First-principles data

[HSE06-D3(BJ)//r2SCAN+rVV10] amorphous HfO2 with 6.7 OH/nm², reaction Hf(NMe2)4 → HfC8H24N4(H)* (in which the surface's O-H bond parts, with what it took from the surface in brackets; Hf(NMe2)4 = tetrakis(dimethylamido)hafnium) at a full inhibitor layer of benzoic acid (bound by PhCOOH + OH* → C7H5O2* + H2O; 5.0 per nm²), less one molecule per cell,, surface cell area 1.19 nm² (remark: not checked against measurements; from a constrained structure, not a true saddle; one patch of a glass that a learned potential made): ΔE_TS (vs. separated reactants) = 0.84 eV, E_TS − E_IS, with the adsorbed state as initial state (IS) = 1.65 eV
[transition-state theory on rev-vdW-DF2//r2SCAN+rVV10] bare Ru(0001), HfCl4 adsorbed on a full inhibitor layer of ethanol (bound by EtOH → C2H5O* + ½ H2; 5.7 per nm²), 1.57 nm² cell, gas at 10 Pa (remark: not checked against measurements; it binds more strongly between the inhibitors; with estimated vibrations): log10 of the equilibrium fractional coverage by the intact molecule at 250 °C, ignoring reactions = -10.4
[transition-state theory on r2SCAN+rVV10] bare W(110) surface, reaction [C4H9S]* + MoF6 → F* + [C4H9S]MoF5* at a full inhibitor layer of butanethiol (bound by BuSH → C4H9S* + ½ H2; 6.1 per nm²), 10 Pa gas pressure, 1.48 nm² cell (remark: not checked against measurements; each molecule is taken to wait as the bound ion; from a constrained structure, not a true saddle; the adsorbed precursor is ionized, so this holds only at about one per cell; the top may be a constrained point on the way into the layer; with estimated vibrations): log10 of the prefactor of the reaction from the adsorbed state in s⁻¹ at 400 °C = 12.2, decadic logarithm of the rate coefficient in s⁻¹ for reaction out of the adsorbed state at 400 °C = -3.6
[r2SCAN+rVV10] amorphous InGaZnO4 with 6.9 OH per nm², reaction Mo(PhEt)2 → MoC8H10(H)* + C8H10* (addition of the surface's O-H to its PhEt ligand and its Mo, with what it took from the surface in brackets, in which further bonds part too; Mo(PhEt)2 = bis(ethylbenzene)molybdenum), 1.16 nm² cell (remark: not checked against measurements; one patch of a glass that a learned potential made; the slab has a lower form): reaction energy from the separated reactants to the adsorbed products, with the surface annealed = -0.73 eV
[r2SCAN+rVV10] bare Cu(111) surface, reaction SiH2(NEt2)2 → C8H21N2Si* + H* (by C-H scission; SiH2(NEt2)2 = bis(diethylamino)silane) at a full inhibitor layer of butanethiol (bound by BuSH → C4H9S* + ½ H2; 6.1 per nm²), less one molecule per cell,, surface cell area 1.48 nm² (remark: not checked against measurements): reaction energy before product desorption, relative to the separated reactants = 1.11 eV
[rev-vdW-DF2//r2SCAN+rVV10] bare cubic TaN(100), distorted, reaction HfCl4 → HfCl3* + Cl* at a full inhibitor layer of ethanol (bound by EtOH → C2H5O* + ½ H2; 7.8 per nm²), surface cell area 1.54 nm² (remark: not checked against measurements; from a constrained structure, not a true saddle; its electronic state is in doubt; the ideal slab's distortion is peculiar to this cell): ΔE_TS (vs. separated reactants) = 3.41 eV, E_TS − E_IS, with the adsorbed state as initial state (IS) = 3.72 eV
[transition-state theory on r2SCAN+rVV10] wurtzite ZnO(0001) surface hydroxylated with 5.6 OH/nm² at bridging sites, MoO2Cl2 adsorbed on a full inhibitor layer of (dimethylamino)trimethylsilane (bound by SiMe3(NMe2) + H* → SiC3H9* + C2H7N; 2.8 per nm²), less one molecule per cell,, 10 Pa gas pressure, 1.44 nm² cell (remark: not checked against measurements; the polar slab has an unscreened field; with estimated vibrations): log10 of the equilibrium fractional coverage by the intact molecule at 400 °C, ignoring reactions = 0.0
[HSE06-D3(BJ)//r2SCAN+rVV10] Si0.5Ge0.5(100)-(2×1), with one Cl on each dimer atom, reaction PH2(tBu) → PH(tBu)* + H* (PH2(tBu) = (tert-butyl)phosphine), 1.22 nm² cell (remark: not checked against measurements; one random arrangement of the alloy): reaction energy before product desorption, relative to the separated reactants = 0.11 eV
[optB88-vdW//r2SCAN+rVV10] Cu2O(100) with 5.6 bridging OH per 100 Å² (model for the native oxide on copper), reaction Ru(EtCp)2 → C14H17Ru* + H* (by C-H scission, and then H2O leaves to the gas; Ru(EtCp)2 = bis(ethylcyclopentadienyl)ruthenium) at a full inhibitor layer of 3-hexyne (bound by hexyne + H* → C6H11*; 2.8 per nm²), surface cell area 1.43 nm² (remark: not checked against measurements): reaction energy before product desorption, relative to the separated reactants = 1.11 eV, reaction energy from the separated reactants to the separated products = 1.10 eV
[HSE06-D3(BJ)//r2SCAN+rVV10] Mo native oxide, modeled as a-MoO3 with 4.1 OH/nm², tricarbonyl(trimethylenemethane)ruthenium adsorbed on a full inhibitor layer of butanethiol (bound by BuSH + OH* → C4H9S* + H2O; 4.1 per nm²), less one molecule per cell,, surface cell area 1.46 nm² (remark: not checked against measurements; one patch of a glass that a learned potential made): adsorption energy for molecular (undissociated) adsorption, negative if favourable = -0.71 eV
[rev-vdW-DF2//r2SCAN+rVV10] amorphous Al2O3 with 7.2 OH/nm², reaction O-H* + MoO2(acac)2 → O-MoO2(acac)* + Hacac (MoO2(acac)2 = bis(acetylacetonato)dioxomolybdenum) at a full inhibitor layer of acetic acid (bound by AcOH + OH* → C2H3O2* + H2O; 5.4 per nm²), surface cell area 1.11 nm² (remark: not checked against measurements; one patch of a glass that a learned potential made; the inhibitors move aside, over an unknown barrier; the reference layer relaxed to a lower form; the slab has a lower form): ΔE_TS (vs. separated reactants) = 1.95 eV, reaction energy before product desorption, relative to the separated reactants = 1.19 eV, reaction energy from the separated reactants to the separated products = 0.64 eV
[optB88-vdW//r2SCAN+rVV10] amorphous SiO2 with 4.1 OH/nm², trihydrido(trimethylamine)aluminium adsorbed on a full inhibitor layer of (dimethylamino)trimethylsilane (bound by SiMe3(NMe2) + H* → SiC3H9* + C2H7N; 2.8 per nm²), less one molecule per cell,, surface cell area 1.45 nm² (remark: not checked against measurements; one patch of a glass that a learned potential made; the slab has a lower form): adsorption energy for molecular (undissociated) adsorption, negative if favourable = -0.83 eV
[rev-vdW-DF2//r2SCAN+rVV10] (2×1)-O/Mo(110) with 1/2 ML of O at 3-fold sites, reaction Ru(tmm)(CO)3 → RuC6H6O2* + CO* (Ru(tmm)(CO)3 = tricarbonyl(trimethylenemethane)ruthenium) at a full inhibitor layer of aniline (bound by aniline → C6H6N* + ½ H2; 3.9 per nm²), less one molecule per cell,, surface cell area 1.82 nm² (remark: not checked against measurements): reaction energy before product desorption, relative to the separated reactants = 0.51 eV
[ωB97M-V//r2SCAN+rVV10] H/Ge(100)-(2×1) at one H per dimer atom, reaction Ge-H* + aniline → Ge-NHPh* + H2, surface cell area 1.28 nm² (remark: r2SCAN+rVV10 missed its lab check on barriers; a lower path may exist): E_TS − E_IS, with the adsorbed state as initial state (IS) = 2.35 eV, ΔE_TS (vs. separated reactants) = 1.88 eV
[HSE06-D3(BJ)//r2SCAN+rVV10] hydroxyl-covered hexagonal La2O3(0001) (OH coverage 10.0 nm⁻²), reaction Hf(NMe2)4 → Hf(NMe2)3* + NMe2* (Hf(NMe2)4 = tetrakis(dimethylamido)hafnium), surface cell area 1.20 nm² (remark: r2SCAN+rVV10 missed its lab check on barriers; a lower path may exist; includes a rearrangement of the surface; the slab has a lower form; the surface has many forms, and lower ones may exist): E_TS − E_IS, with the adsorbed state as initial state (IS) = 1.22 eV
[transition-state theory on rev-vdW-DF2//r2SCAN+rVV10] amorphous Si3N4 surface with 4.3 NH2 nm⁻² and 4.3 NH nm⁻², reaction Mo(CO)6 → Mo(CO)5* + CO at a full inhibitor layer of octylphosphonic acid (bound by OctPO3H2 + NH2* → PC8H18O3* + NH3; 4.3 per nm²), 10 Pa gas pressure, 1.16 nm² cell (remark: not checked against measurements; from a constrained structure, not a true saddle; its edge-sharing tetrahedra may be unusually reactive; one patch of a glass that a learned potential made; other bonds change too; the final products' energy is unknown; the slab has a lower form; with estimated vibrations): log10 of the net rate per site in s⁻¹ at 150 °C, for this reaction in the absence of competing ones = -103.0, log10 of the net rate per site in s⁻¹ at 250 °C, for this reaction in the absence of competing ones = -83.4, log10 of the net rate per site in s⁻¹ at 350 °C, for this reaction in the absence of competing ones = -70.1
[HSE06-D3(BJ)//r2SCAN+rVV10] rutile SnO2(110), hydroxylated (terminal OH: 4.7 nm⁻², bridging OH: 4.7 nm⁻²), reaction O-H* + MoO2Cl2 → O-MoO2Cl* + HCl at a full inhibitor layer of (dimethylamino)trimethylsilane (bound by SiMe3(NMe2) + H* → SiC3H9* + C2H7N; 2.3 per nm²), surface cell area 1.29 nm² (remark: not checked against measurements; sensitive to the slab's thickness): reaction energy from the separated reactants to the separated products = 0.83 eV
[r2SCAN+rVV10] bare Co(0001) surface, reaction Ru(chd)(CO)3 → Ru(chd)(CO)2* + CO* (Ru(chd)(CO)3 = tricarbonyl(1,3-cyclohexadiene)ruthenium), surface cell area 0.84 nm² (remark: not checked against measurements; a structure isn't fully relaxed): reaction energy from the separated reactants to the adsorbed products, with the surface annealed = -3.29 eV
[transition-state theory on r2SCAN+rVV10] clean TiN (100) facet, bis(ethylcyclopentadienyl)ruthenium adsorbed on a full inhibitor layer of diethyl sulfide (bound by Et2S → C2H5S* + C2H5*; 2.2 per nm²), less one molecule per cell,, surface cell area 1.78 nm² (remark: not checked against measurements; with estimated vibrations): activation energy for molecular desorption from the Arrhenius equation at 250 °C = 1.07 eV, log₁₀ of the Arrhenius prefactor for desorption of the intact molecule, in s⁻¹, at 250 °C = 18.2, log10[k_des,mol (s⁻¹)] at 150 °C = 5.5, log10[k_des,mol (s⁻¹)] at 250 °C = 8.0, log10[k_des,mol (s⁻¹)] at 350 °C = 9.6
[r2SCAN+rVV10] bare TiC(100), reaction Ru(EtCp)2 → C14H17Ru* + H* (by C-H scission; Ru(EtCp)2 = bis(ethylcyclopentadienyl)ruthenium) at a full inhibitor layer of butanethiol (bound by BuSH → C4H9S* + H*; 2.5 per nm²), 1.21 nm² cell (remark: an unconfirmed saddle): QTAIM charge of the reacting Ti atom at the transition state = 1.75 e, QTAIM charge of the reacting H atom at the transition state = 0.02 e
[HSE06-D3(BJ)//r2SCAN+rVV10] amorphous WO3 with 4.1 OH per nm² (a model of tungsten's native oxide), carrying the product of Mo(PhEt)2 → Mo(PhEt)* + PhEt, reaction Mo(PhEt)* + H2 → MoH(PhEt)* + H* (with that H on an atom that held the fragment), 1.46 nm² cell (remark: not checked against measurements; a higher saddle may lie on the way; a lower path may exist; a spin crossing wasn't calculated; one patch of a glass that a learned potential made; the precursor's own reaction is doubtful): E_TS − E_IS, with the adsorbed state as initial state (IS) = 1.14 eV, ΔE_TS (vs. separated reactants) = 1.01 eV
[rev-vdW-DF2//r2SCAN+rVV10] amorphous-like RuO2 layer on Ru(0001) with 3.8 surface OH per nm² (modelling Ru's native oxide), reaction AlMe3 → AlMe2* + Me* (AlMe3 = trimethylaluminium), surface cell area 1.57 nm² (remark: not checked against measurements; its electronic state is in doubt; one patch of a glass that a learned potential made): reaction energy before product desorption, relative to the separated reactants = -2.11 eV
[transition-state theory on HSE06-D3(BJ)//r2SCAN+rVV10] O-Ru(C5H5)*-bearing amorphous Ta2O5 (4.7 OH per nm²) from O-H* + Ru(C5H5)2 → O-Ru(C5H5)* + C5H6, reaction Ru(C5H5)* + H2 → RuH(C5H5)* + H* (with that H on an atom that held the fragment), 10 Pa gas pressure, 1.27 nm² cell (remark: not checked against measurements; one patch of a glass that a learned potential made; the slab has a lower form): base-10 logarithm of the reverse rate coefficient in s⁻¹ at 250 °C = 6.2
[transition-state theory on r2SCAN+rVV10] Si(100)-(2×1), with one H on each dimer atom, carrying the product of Ru(dmbd)(CO)3 → Ru(dmbd)(CO)2* + CO, reaction Ru(dmbd)(CO)2* + H2 → RuH(CO)2(dmbd·H)* (and then RuC8H12O2 leaves to the gas), 10 Pa gas pressure, 1.18 nm² cell (remark: not checked against measurements; an approximate top, which may be no true saddle; an upper limit): log10 of the net rate per site in s⁻¹ at 150 °C, for this reaction in the absence of competing ones = -11.0, log10 of the net rate per site in s⁻¹ at 250 °C, for this reaction in the absence of competing ones = -7.9, log10 of the net rate per site in s⁻¹ at 350 °C, for this reaction in the absence of competing ones = -5.8, log10 of the net rate per site in s⁻¹ at 450 °C, for this reaction in the absence of competing ones = -4.3